Calculated properties

SnIn₅ in R32, neutral Sn-on-In antisite defect (SnIn) (next to 10 In and 2 Sn), under +2% of biaxial strain in the (0001) plane, 24-atom cell, Sn-rich by PBEsol => formation energy 0.00 eV
1T-HfS₂, under +3% of biaxial strain in the (0001) plane by HSE03 => calculated maximum bandgap in the neighbourhood of the Fermi energy 1.573 eV, calculated energy of the lowest unoccupied state relative to the highest occupied state 1.573 eV; vs expt.: unstrained HfS2 (P-3m1): band gap 2.0 eV (indirect)
NbTaK₂O₆ in C2, N substituting for O (NO) (site 1 of 5), 1 in 18 by PBEsol (remark: doubtful: the cells may differ in a second way, such as a distortion that only some of them made, so their differences needn't come from the stated change) => substitution energy 5.15 eV
Pt₂SnS₂Te₂Se₂, two-dimensional structure by LAK => formation energy per atom -0.37 eV/atom
alpha-quartz GeO₂, (0001) surface plane, 9.5 Å film by PBE+D3(BJ) => electron affinity χ 4.87 eV
Cu₂Co in Fm3̄m by MACE-MPA-0 (machine-learned potential) => formation energy per atom 0.68 eV/atom
In₂CaSi₂ in P4mm, Pb substituting for In (PbIn) (site 1 of 2), 12.5% Pb by PBEsol => density of states within about 0.4 eV of the Fermi energy 0.215 states/eV per atom
TiGeO₄ in I4₁md by LDA (remark: doubtful: the cell and its end members may not have kept one structure) => energy of mixing ΔE_mix (reference states: GeO₂ and TiO₂, both in space group P42/mnm) 44.63 meV/atom